Compound  Symmetry  System  Theory  Remark  Griffith mode-I fracture toughness (lowest over the crack front's directions) [MPa m^0.5]  Griffith mode-I fracture toughness (highest over the crack front's directions) [MPa m^0.5]
N2OSi2  Cmc21  cleavage along the (100) plane, sinoite type, c the shortest and a the longest axis  DFT-r2SCAN  this method missed its lab check; may depend on the slab's thickness; the clean faces are a reconstruction, which may need heat to form; the slab may have begun to change phase, so it may depend on the thickness; leaves out plastic flow and lattice trapping  1.03  1.05
AlN  F-43m  cleavage along the (111) plane  DFT-r2SCAN  this method missed its lab check; may depend on the slab's thickness; leaves out plastic flow and lattice trapping  1.48  1.51